Calculated properties

PBEsol on HSE06 bands + spin-orbit coupling gives holes in chalcopyrite ZnGeP2 (I-42d) (remark: The power factor isn't converged with the carriers' mesh of wavevectors) a density of states mass of all valleys at 300 K of 0.49 m_e, an effective density of states at 300 K of 0.85 ×10¹⁹ per cm³, a modelled Seebeck coefficient at 1e18 per cm3 at 300 K of 370 μV/K, a modelled highest power factor at 300 K of 26 μW/(cm K²), an electronic permittivity of 10.3 and a static permittivity of 12.0. PBEsol on HSE06 bands + spin-orbit coupling gives electrons as charge carriers in 2H-tungsten(IV) sulfide a density of states mass of all valleys at 300 K of 1.8 m_e, an effective density of states at 300 K of 6.1 ×10¹⁹ per cm³, a modelled Seebeck coefficient at 1e18 per cm3 at 300 K of -500 μV/K, a modelled highest power factor at 300 K of 39 μW/(cm K²), an electronic permittivity of 10.1 and a static permittivity of 10.1. PBEsol on HSE06 bands + spin-orbit coupling predicts that electrons in FeSi-type RuSi (P213) has a density of states mass of all valleys at 300 K of 15 m_e, an effective density of states at 300 K of 150 ×10¹⁹ per cm³, a modelled Seebeck coefficient at 1e18 per cm3 at 300 K of -760 μV/K, a modelled highest power factor at 300 K of 36 μW/(cm K²), an electronic permittivity of 30.1 and a static permittivity of 45.9.